Relaxed structures from a DFT study of an O vacancy near the interface of amorphous HfO2 on monolayer MoS2

They can include metastable forms and reference structures, such as a clean host or a free molecule. Learned potentials proposed many of the starting structures, and made any amorphous part.

A periodic cell (H16Hf92Mo32O191S64), relaxed in HSE06+D3(BJ):
395
Lattice="12.6898 10.9897 0 -12.6898 10.9897 0 0 0 19.6023" pbc="T T T"
S -3.446 4.11 1.545
S -0.272 4.109 1.549
S -5.055 6.869 1.53
S -1.862 6.856 1.521
S 1.31 6.863 1.541
S 7.634 6.869 1.527
S -9.79 9.628 1.543
S -0.265 9.626 1.524
S 2.897 9.628 1.549
S 9.232 9.635 1.544
S -5.055 12.363 1.539
S 7.633 12.364 1.534
S -6.643 15.105 1.544
S -3.446 15.097 1.544
S -0.272 15.096 1.548
S 6.046 15.106 1.544
S -1.862 17.844 1.514
S 1.312 17.85 1.535
S -0.265 20.615 1.514
S 1.305 1.372 1.556
S 2.881 4.113 1.574
S 4.452 6.881 1.571
S -6.64 9.624 1.563
S -3.456 9.638 1.556
S 6.047 9.624 1.564
S -8.229 12.366 1.557
S -1.861 12.37 1.569
S 1.304 12.359 1.561
S 4.458 12.365 1.559
S 10.829 12.372 1.562
S 2.881 15.1 1.574
S 4.454 17.87 1.569
Mo -1.852 8.693 3.05
Mo -1.852 19.682 3.04
Mo -0.28 0.446 3.085
Mo -1.864 3.214 3.096
Mo 1.299 3.196 3.107
Mo -0.278 5.95 3.072
Mo 2.885 5.95 3.097
Mo -6.633 5.953 3.077
Mo -3.463 5.954 3.06
Mo 6.057 5.954 3.076
Mo -8.218 8.706 3.097
Mo -5.053 8.695 3.072
Mo 1.308 8.696 3.071
Mo 4.471 8.706 3.099
Mo 7.638 8.695 3.068
Mo -9.809 11.448 3.099
Mo -0.279 11.436 3.093
Mo 2.881 11.448 3.104
Mo -6.637 11.451 3.092
Mo -3.468 11.459 3.084
Mo 6.053 11.451 3.091
Mo 9.222 11.457 3.075
Mo -8.217 14.193 3.098
Mo -5.048 14.198 3.071
Mo -1.863 14.205 3.097
Mo 1.299 14.186 3.109
Mo 4.473 14.193 3.099
Mo 7.642 14.197 3.069
Mo -3.462 16.944 3.055
Mo -0.278 16.94 3.067
Mo 2.885 16.939 3.094
Mo 1.309 19.685 3.062
S 1.284 1.354 4.63
S -3.466 4.134 4.613
S -0.283 4.138 4.628
S 2.895 4.121 4.642
S -5.042 6.869 4.605
S -1.88 6.867 4.585
S 1.301 6.869 4.621
S 4.482 6.866 4.627
S 7.65 6.87 4.601
S -9.813 9.607 4.625
S -6.624 9.615 4.633
S -3.449 9.59 4.572
S -0.274 9.588 4.594
S 2.879 9.607 4.631
S 6.069 9.615 4.632
S 9.244 9.591 4.565
S 1.286 12.347 4.635
S -8.22 12.362 4.636
S -5.055 12.376 4.621
S -1.886 12.361 4.625
S 4.473 12.362 4.638
S 7.639 12.373 4.617
S 10.803 12.357 4.62
S -6.622 15.118 4.615
S -3.465 15.127 4.612
S -0.282 15.132 4.627
S 2.896 15.112 4.642
S 6.069 15.117 4.616
S -1.88 17.859 4.578
S 1.301 17.861 4.615
S 4.48 17.856 4.625
S -0.274 20.577 4.584
H -3.651 10.143 6.668
H 9.053 10.095 6.698
H -1.423 18.417 6.948
H -1.427 7.467 6.951
H -3.699 3.393 7.13
O 11.873 10.674 7.242
O -10.222 13.047 7.212
O 2.488 13.028 7.221
H -3.687 14.428 7.151
O -0.654 2.577 7.336
O -0.556 7.548 7.348
O -0.8 10.689 7.261
O -3.543 10.815 7.346
O -0.633 13.588 7.334
O -0.55 18.51 7.337
H 6.276 5.446 7.427
O 9.134 10.775 7.37
O 6.716 6.303 7.54
Hf -1.967 12.209 7.543
Hf 10.701 12.187 7.548
H 6.303 16.423 7.461
O 1.579 4.784 7.605
O -5.969 6.302 7.56
O 3.621 6.633 7.64
O 1.598 15.769 7.62
O 3.633 17.622 7.655
O -8.396 9.83 7.813
O 4.306 9.81 7.833
O -7.376 14.898 7.799
O 5.329 14.874 7.819
O -10.797 9.81 7.937
O -3.758 13.836 7.913
O 8.934 13.798 7.899
O 1.9 9.8 7.954
O -7.53 12.11 8.248
Hf 1.018 2.879 8.322
Hf 3.577 4.747 8.287
O -1.693 5.034 8.314
Hf -9.612 11.536 8.308
Hf 3.098 11.519 8.317
O 5.183 12.078 8.266
Hf 1.04 13.859 8.333
Hf 3.596 15.73 8.297
Hf -0.037 9.316 8.399
O -1.697 16.033 8.35
Hf -0.044 20.291 8.371
O -5.138 9.012 8.475
O 7.568 8.966 8.549
Hf 0.086 5.849 8.552
Hf 3.239 8.242 8.628
Hf -9.452 8.255 8.611
Hf 0.096 16.827 8.569
Hf -6.112 13.61 8.656
Hf 6.589 13.578 8.677
Hf -6.725 10.249 8.834
Hf 5.98 10.211 8.867
O 1.273 7.541 9.047
O 1.278 18.541 9.037
O -5.206 11.687 9.242
O 1.043 1.143 9.287
Hf 7.18 7.019 9.264
Hf -5.493 7.083 9.254
O 7.506 11.649 9.29
O 1.035 12.12 9.296
O -3.595 6.453 9.423
O -1.994 8.867 9.4
Hf -3.595 10.083 9.396
Hf 9.11 10.057 9.44
O -2.235 11.728 9.437
O 10.458 11.716 9.448
O -1.967 19.838 9.391
O -3.597 17.452 9.459
O 2.945 3.225 9.581
Hf -3.079 4.433 9.588
O -7.399 8.109 9.557
O 5.283 8.085 9.571
O 2.954 14.203 9.588
O -5.221 15.423 9.567
Hf -3.083 15.428 9.621
O 7.493 15.368 9.566
O 0.543 4.282 9.871
O 0.533 15.253 9.869
O 3.699 5.553 10.175
O 3.725 16.518 10.186
O -9.538 11.183 10.313
O 3.153 11.181 10.319
O 0.424 20.735 10.32
O -0.499 6.567 10.437
O 0.435 9.721 10.354
O 5.957 13.523 10.541
O -6.745 13.551 10.518
O -0.454 17.554 10.46
O -1.591 3.221 10.566
O -1.599 14.208 10.595
O 3.038 8.299 10.742
O 3.053 19.291 10.727
O -4.246 8.56 10.845
O -6.916 10.594 10.767
O 5.777 10.579 10.789
Hf -2.478 7.374 10.928
O 8.545 8.589 10.928
Hf -2.442 18.369 10.943
O 8.543 13.633 11.041
O -4.149 13.654 11.014
O -6.202 6.227 11.064
O 6.466 6.235 11.098
Hf 0.871 7.955 11.171
Hf -11.531 11.531 11.173
Hf 1.159 11.522 11.184
Hf 0.881 18.991 11.155
Hf -8.072 6.994 11.271
Hf 4.593 6.997 11.305
O -3.824 10.949 11.305
Hf -2.392 12.577 11.318
Hf 10.305 12.589 11.319
O -2.435 5.365 11.36
O 8.912 10.945 11.363
Hf -5.592 12.072 11.417
O -2.414 16.366 11.385
Hf 2.947 4 11.458
Hf 7.1 12.041 11.459
Hf 2.994 14.954 11.474
Hf -0.494 4.695 11.621
Hf 6.866 15.147 11.561
Hf -5.854 15.167 11.563
Hf -0.474 15.672 11.639
Hf -8.658 10.211 11.849
Hf 4.03 10.226 11.866
O 1.508 5.429 11.958
O 1.541 16.339 11.973
O 1.779 2.31 12.084
O -1.05 8.276 12.117
O 1.819 13.277 12.107
O -1.029 19.28 12.134
O -0.657 0.761 12.187
O -0.651 11.769 12.186
O 4.884 4.248 12.295
O 4.922 15.215 12.312
O -10.64 10.222 12.449
O -7.478 8.613 12.476
O 5.159 8.621 12.491
O 2.07 10.263 12.492
Hf -4.422 9.321 12.757
Hf 8.449 9.386 12.839
O -4.483 4.695 13.044
O -3.407 7.421 12.986
O 1.527 7.892 13.023
O -8.157 11.633 13.039
O 4.608 11.643 13.033
O -5.824 13.435 13.036
O -4.499 15.699 13.031
O 1.525 18.853 13.004
O 6.881 13.427 13.061
O 3.777 17.53 13.11
O -3.348 18.465 13.056
O 3.776 6.536 13.165
O -5.566 10.891 13.161
O 7.208 10.888 13.229
O -0.382 3.606 13.35
O -2.882 12.702 13.295
O 9.81 12.688 13.3
O -0.367 14.549 13.361
O -2.731 9.854 13.518
O -0.475 17.099 13.599
O 2.779 4.031 13.674
O -0.487 6.176 13.656
O 2.826 14.996 13.701
Hf 1.789 6.081 13.984
Hf -1.624 7.97 14.046
Hf 1.819 17.05 13.963
Hf 1.31 2.602 14.129
Hf 11.126 11.276 14.067
Hf -1.5 11.37 14.127
Hf 1.345 13.584 14.142
Hf -1.559 18.879 14.081
O -6.648 5.973 14.196
O 6.034 5.988 14.208
Hf -7.665 7.748 14.314
Hf 5.057 7.787 14.331
Hf -4.148 14.034 14.278
Hf 8.554 14.026 14.289
Hf 4.635 4.507 14.441
Hf -4.617 6.311 14.4
O -5.5 8.337 14.382
O 7.216 8.351 14.402
Hf 1.613 9.458 14.383
Hf -6.788 11.908 14.429
Hf -4.62 17.312 14.398
Hf 1.606 20.442 14.353
O -0.422 9.616 14.517
Hf 5.938 11.889 14.465
Hf 4.676 15.459 14.453
O -0.454 20.581 14.487
O -10.981 11.523 14.639
O 1.723 11.532 14.679
O -9.131 9.109 14.806
O 3.562 9.102 14.849
O -2.67 6.207 15.134
O -7.888 13.52 15.124
Hf -1.101 15.752 15.144
O -2.681 17.128 15.125
Hf -1.108 4.802 15.17
O 4.817 13.494 15.16
O -0.223 1.77 15.341
O 0.941 4.564 15.311
O -0.226 12.757 15.347
O 0.961 15.55 15.304
O 1.359 18.531 15.334
O -2.483 3.29 15.449
O 1.345 7.546 15.368
O -4.854 4.561 15.518
O 3.415 5.819 15.491
O -5.153 12.794 15.524
O -2.491 14.262 15.451
O -4.871 15.543 15.505
O 3.465 16.843 15.451
O -6.981 10.327 15.645
O 7.545 12.811 15.558
O 5.708 10.309 15.665
O 9.967 8.71 15.826
O -2.481 11.538 15.807
O 10.198 11.503 15.76
O -2.699 8.726 15.873
O 2.272 2.593 16.087
O 2.278 13.581 16.113
O -7.449 7.829 16.343
O -0.694 17.568 16.334
O 5.255 7.823 16.365
O -0.682 6.519 16.455
O -4.831 6.974 16.48
O 7.872 6.953 16.475
Hf -5.63 8.93 16.562
Hf 7.077 8.915 16.584
O -11.049 9.675 16.603
O 1.654 9.68 16.645
O -7.397 15.517 16.596
O 5.303 15.522 16.597
Hf -11.409 11.713 16.682
Hf 1.293 11.714 16.719
Hf -8.799 9.522 16.818
Hf 3.898 9.511 16.853
Hf -1.444 2.09 16.998
Hf -1.45 13.087 17.03
O -0.841 4.071 17.15
Hf -2.484 7.135 17.114
O 8.089 10.541 17.141
Hf -8.452 13.446 17.08
Hf 4.242 13.445 17.108
O -0.839 15.091 17.134
Hf -2.504 18.104 17.082
Hf 0.846 7.722 17.247
O -4.598 10.53 17.151
Hf 0.835 18.724 17.209
Hf 1.234 3.978 17.277
Hf -5.472 5.097 17.33
Hf -2.405 10.199 17.344
Hf 10.273 10.193 17.313
O -9.348 11.521 17.272
O 3.346 11.526 17.312
Hf 1.239 14.979 17.277
Hf -5.48 16.072 17.321
O -0.604 11.133 17.417
O 12.078 11.112 17.383
Hf 3.813 16.991 17.428
Hf 3.806 5.976 17.451
Hf -4.932 12.552 17.49
Hf 7.759 12.56 17.521
O 3.068 7.91 17.799
O 1.632 16.924 17.817
O 3.062 18.915 17.775
O 1.648 5.911 17.854
O -1.033 8.473 17.927
O -6.879 12.561 17.899
O 5.811 12.564 17.932
O -1.059 19.436 17.905
O 0.562 2.204 17.991
O 3.257 3.983 18.041
O 0.553 13.219 18.005
O 3.259 15.006 18.033
O -7.049 9.479 18.118
O 5.654 9.478 18.141
O -4.864 14.434 18.126
O 7.825 14.446 18.143
O -3.503 5.675 18.217
O 9.002 8.533 18.227
O -2.937 12.279 18.178
O 9.76 12.264 18.152
O -3.505 16.659 18.217
O -3.652 8.541 18.272
O -7.017 6.113 18.508
O 5.678 6.089 18.519
H -6.872 10.361 18.47
H 5.829 10.362 18.487
H -3.13 4.886 18.617
H -3.135 15.873 18.625
H -6.858 6.895 19.04
H 5.84 6.862 19.063
H -3.737 8.424 19.219
H 8.913 8.42 19.174
